Computed values

We ran r²SCAN on MgCdTe2 [P-4m2] and found that its C13 is 33.58 GPa, its C33 is 49.38 GPa, its C44 is 19.58 GPa, its Hill-averaged Poisson ratio is 0.341, its polycrystalline longitudinal sound velocity is 3.498 km s⁻¹ and its polycrystalline shear wave velocity is 1.716 km s⁻¹.
We ran GGA-PBEsol on Pd<sub>9</sub>Fe<sub>2</sub>Hf [P4/mmm] and found that its C13 is 164.0 GPa, its C33 is 266.0 GPa, its C44 is 110.1 GPa, its largest single-site spin moment (m<sub>max</sub>) is 3.385 μ_B, its Hill-averaged Poisson ratio is 0.321 and its polycrystalline longitudinal sound velocity is 5.084 km s⁻¹.
We ran GGA-PBEsol on AuCuCs<sub>2</sub>I<sub>6</sub> [I4/mmm] and found that its C13 is 4.66 GPa, its C33 is 27.01 GPa, its C44 is 3.47 GPa, its Hill-averaged Poisson ratio is 0.301, its polycrystalline longitudinal sound velocity is 2.007 km s⁻¹ and its polycrystalline shear wave velocity is 1.071 km s⁻¹.
When ScAgSe<sub>2</sub> [P4<sub>2</sub>/m] is calculated with r²SCAN, the C13 is 2.36 GPa, the C33 is 49.65 GPa, the C44 is 0.39 GPa and the Hill-averaged Poisson ratio is 0.360.
We ran PBEsol+D3(BJ) on AlNaTe<sub>2</sub> [P-3m1] and found that its C13 is 20.61 GPa, its C33 is 66.16 GPa, its C44 is 23.76 GPa, its Hill-averaged Poisson ratio is 0.246, its polycrystalline longitudinal sound velocity is 3.975 km s⁻¹ and its polycrystalline shear wave velocity is 2.306 km s⁻¹.
When Ni<sub>2</sub>TaIn [P4/mmm] (in the unit cell of AlTaNi<sub>2</sub>) is calculated with GGA-PBEsol, the C13 is 283.5 GPa, the C33 is 351.9 GPa, the C44 is 153.8 GPa and the Hill-averaged Poisson ratio is 0.386.
We ran GGA-PBEsol on ScIn2AlN4 [P4/mmm] and found that its C13 is 136.8 GPa, its C33 is 324.0 GPa, its C44 is 148.3 GPa, its Hill-averaged Poisson ratio is 0.242, its polycrystalline longitudinal sound velocity is 7.517 km s⁻¹ and its polycrystalline shear wave velocity is 4.388 km s⁻¹.
When Mg<sub>4</sub>CsSbAs<sub>2</sub> [P4/mmm] is calculated with LDA, the C13 is 15.58 GPa, the C33 is 46.41 GPa, the C44 is 14.98 GPa, the Hill-averaged Poisson ratio is 0.235, the polycrystalline longitudinal sound velocity is 3.958 km s⁻¹ and the polycrystalline shear wave velocity is 2.329 km s⁻¹.
When Sn<sub>2</sub>HfFeMn [I-4m2] is calculated with GGA-PBEsol, the C13 is 90.51 GPa, the C33 is 162.9 GPa and the C44 is 43.87 GPa.
When CdMgLi<sub>2</sub>As<sub>2</sub> [P-4m2] is calculated with r²SCAN, the C13 is 28.48 GPa, the C33 is 96.99 GPa, the C44 is 38.86 GPa, the Hill-averaged Poisson ratio is 0.210, the polycrystalline longitudinal sound velocity is 4.950 km s⁻¹ and the polycrystalline shear wave velocity is 3.000 km s⁻¹.
When Nb2Ir2GaBi [I-42d] is calculated with GGA-PBEsol, the C13 is 139.9 GPa, the C33 is 253.6 GPa, the C44 is 71.08 GPa, the Hill-averaged Poisson ratio is 0.337, the polycrystalline longitudinal sound velocity is 4.665 km s⁻¹ and the polycrystalline shear wave velocity is 2.315 km s⁻¹.
When Al<sub>5</sub>Ir<sub>2</sub>Co<sub>2</sub>Rh [P4/mmm] (in the unit cell of RhCo<sub>2</sub>Ni<sub>2</sub>Al<sub>5</sub>) is calculated with r²SCAN, the C13 is 199.8 GPa, the C33 is 402.1 GPa, the C44 is 173.0 GPa, the largest single-site spin moment (m<sub>max</sub>) is 0.564 μ_B, the Hill-averaged Poisson ratio is 0.269 and the polycrystalline longitudinal sound velocity is 6.827 km s⁻¹.